Simulation summary

1. N14P8Sr (space group Cmcm): DFT-r2SCAN ω_LO,max 1579 cm^-1
2. erbium titanate pyrochlore: DFT-r2SCAN ω_LO,max 731 cm^-1
3. Na3OS3V (space group Cmc2_1): DFT-r2SCAN ω_LO,max 917 cm^-1
4. ordered Ag3Ta0.5Nb0.5S4 (space group P-4m2): r2SCAN and r2SCAN+rVV10 ω_LO,max 395 cm^-1
5. AgGaGeSe4 (space group I-4): r2SCAN and r2SCAN+rVV10 ω_LO,max 291 cm^-1
6. AlBaLaO4 (space group P2_12_12_1): DFT-r2SCAN ω_LO,max 808 cm^-1
7. Nd2Co(SO4)2(TeO3)2 (space group P-1): r2SCAN+U and HSE06 ω_LO,max 1228 cm^-1
8. Bi2InO6Sc (space group R3): DFT-r2SCAN ω_LO,max 645 cm^-1
9. Na4Ga3Ge3O12Cl (space group P-43n): DFT-r2SCAN ω_LO,max 854 cm^-1
10. ordered Cd0.25Zn0.75Se (space group Amm2): r2SCAN and r2SCAN+rVV10 ω_LO,max 244 cm^-1
11. BaLa2O4 (space group Pnma): DFT-r2SCAN ω_LO,max 549 cm^-1
12. F6MgSnZn (space group P312): DFT-r2SCAN ω_LO,max 515 cm^-1
13. CaZr(AsO4)2 (space group I-4m2): DFT-r2SCAN ω_LO,max 955 cm^-1
14. SmCrS3 (space group Pnma): r2SCAN and PBEsol+U ω_LO,max 385 cm^-1
15. O6ScSr2Ta (space group C2/m): DFT-r2SCAN ω_LO,max 749 cm^-1
16. In2O7Zn4 (space group P6_3/mmc): DFT-r2SCAN ω_LO,max 759 cm^-1
17. Li2MgSi (space group P-43m): DFT-r2SCAN ω_LO,max 425 cm^-1
18. BaSb2F12 (space group P-1): r2SCAN and r2SCAN+rVV10 ω_LO,max 722 cm^-1
19. CuAsO2 (space group C2): DFT-r2SCAN ω_LO,max 807 cm^-1
20. F9Ga2In (space group P321): DFT-r2SCAN ω_LO,max 655 cm^-1
21. Zn4V2O9 (space group P21): DFT-r2SCAN ω_LO,max 987 cm^-1
22. cadmium hexacyanoosmate(II) (space group P-31m): DFT-r2SCAN ω_LO,max 2111 cm^-1
23. BaIrO6Pt (space group P312): r2SCAN and HSE06 ω_LO,max 664 cm^-1
24. Y6ZnSi2S14 (space group P3): DFT-r2SCAN ω_LO,max 577 cm^-1
25. BiO6PZn2 (space group Pnma): DFT-r2SCAN ω_LO,max 1128 cm^-1
26. NiO10P2V2 (space group P2_1/c): r2SCAN+U and HSE06 ω_LO,max 1239 cm^-1
27. AlAs2LiO7 (space group C2): DFT-r2SCAN ω_LO,max 1042 cm^-1
28. ordered MgGeAs1.5P0.5 (space group C2): DFT-r2SCAN ω_LO,max 381 cm^-1
29. GeMnS4 (space group C2/m): r2SCAN+rVV10 and PBEsol+U ω_LO,max 390 cm^-1
30. AlB6BiO18Sr6 (space group R-3): DFT-r2SCAN ω_LO,max 1354 cm^-1
31. AgBaBiS3 (space group P2_1/m): r2SCAN and r2SCAN+rVV10 ω_LO,max 270 cm^-1
32. Ba3Sc4O9 (space group R-3): DFT-r2SCAN ω_LO,max 724 cm^-1